Simulation summary

(000-1)-oriented 4H-SiC with an otherwise H-saturated surface, reaction F* + H* → HF(g) (recombinative desorption) at two neighbouring top atoms (C-F and C-H), in-plane supercell area of 0.98 nm² / r2SCAN+rVV10 / TS bond length of the new F-H bond: 1.26 Å / TS bond length of the scissile C-H bond: 1.30 Å / TS bond length of the scissile C-F bond: 2.83 Å / lower bound on the magnitude of the unstable-mode frequency at the transition state: 1392 cm-1